| compound | symmetry | system | method | remark | net spin on the atom (in its Voronoi cell) [electrons] |
|---|---|---|---|---|---|
| diamond-cubic Ge | - | sulfur at a substitutional site next to boron at a substitutional site, at the measured lattice, charge 0, spin 1/2, about Cs symmetry, nucleus: Ge with 4 Ge at 2.42 to 2.44 Å, 2.42 Å from the atom with the most spin | DD-PBE0 on HSE06 geometries | - | 0.048 |
| wurtzite AlN | P6_3mc | interstitial nitrogen next to a silicon-on-aluminum substitution, charge +1, spin 1/2, about Cs symmetry, nucleus: Al with 5 N at 1.90 to 2.17 Å, 2.17 Å from the atom with the most spin | PBEsol on HSE06 geometries | - | -0.001 |
| HfZrO4 | Pc | tungsten-on-hafnium substitution next to a nitrogen-on-oxygen substitution, polar orthorhombic phase, Hf and Zr in alternate (001) planes, charge -1, spin 1, on the O site with 2 Hf and 2 Zr at a mean 2.19 Å, about C1 symmetry, nucleus: Hf with 7 O at 2.05 to 2.27 Å, 3.53 Å from the atom with the most spin | PBEsol on HSE06 geometries | - | 0.006 |
| diamond cubic Si | Fd-3m | Bi on Si's site next to a vacancy of Si, charge +1, spin 1, about Cs symmetry, nucleus: Bi with 3 Si at 2.74 to 2.77 Å, part of the defect, 3.31 Å from the atom with the most spin | PBEsol on HSE06 geometries | the ground state is unsure; not a gapped ground state in this method | 0.056 |